{"compound": "GaAlP2", "space_group": "I-42d", "system": "electrons", "method": "HSE06 with spin–orbit coupling", "highest power factor over relaxation time (300 K) [×10¹⁰ W/(m K² s)]": 10, "highest power factor over relaxation time (600 K) [×10¹⁰ W/(m K² s)]": 29, "highest power factor over relaxation time (900 K) [×10¹⁰ W/(m K² s)]": 59}
{"compound": "wittichenite BiCu₃S₃", "method": "r2SCAN", "remark": "signs depend on the cell's orientation", "piezoelectric strain coefficient (d14) [pC/N]": 9.8, "piezoelectric strain coefficient (d25) [pC/N]": 4.6, "piezoelectric strain coefficient (d36) [pC/N]": 17.6}
{"compound": "orthorhombic KCuZrS₃", "space_group": "Cmcm, no. 63", "system": "300 K", "method": "r2SCAN", "lattice thermal conductivity [W/(m K)]": 2.6, "isotopically pure lattice thermal conductivity [W/(m K)]": 2.6, "lattice thermal conductivity in 100 nm grains [W/(m K)]": 2.1, "lattice thermal diffusivity [mm²/s]": 1.5, "isochoric heat capacity [MJ/(m³ K)]": 1.77, "heat capacity weighted anharmonic linewidth percent of frequency": 3.4}
{"compound": "tetragonal CaHfV₂O₈", "space_group": "I4̄m2, no. 119", "method": "HSE06", "electronic permittivity": 4.05, "refractive index": 2.01, "birefringence": 0.195, "reflectance below the gap": 0.113, "electronic polarisability [Å³ per formula unit]": 18.0}